DFT results

Calculations on Ga3GeLa2Rh4 (space group P-4m2) with r²SCAN yield an electrons per atom (filled shells, La 5d) of 2.0, a band centre from the Fermi level (filled shells, La 5d) of -2.72 eV, an electrons per atom (filled shells, La 4f) of 0.2, a band centre from the Fermi level (filled shells, La 4f) of -1.79 eV, an electrons per atom (filled shells, Rh 4d) of 8.4 and a band centre from the Fermi level (filled shells, Rh 4d) of -2.48 eV.
Calculations on Al3NbRh2 (space group P4/mmm) with r²SCAN yield a nearest neighbours (Rh–Al) of 2.56 Å and a nearest neighbours (Nb–Al) of 2.85 Å.
With r²SCAN, we obtain for F7SiY (space group P2_1) an electron mass (along b) of 3.6 m_e and an electron mass (along a) of 8.0 m_e.
With r²SCAN, we obtain for Ba2GaPt6Sn (space group C2/m) a resistivity times mean free path along worst axis of 51.9 ×10⁻¹⁶ Ω m².
Calculations on PSe2Y3 (space group Immm) with r²SCAN yield a resistivity times mean free path along worst axis of 26.5 ×10⁻¹⁶ Ω m².
Calculations on Ru3IrO8 (space group Immm) with HSE06 yield a mean electron effective mass of 0.60 m_e.
With r²SCAN, we obtain for Ba2GaMg16 (space group R3m) a formation energy of -0.08 eV/atom.
Calculations on HPRa (space group R3m) with r2SCAN+rVV10 yield a volume of 26.7 Å³/atom.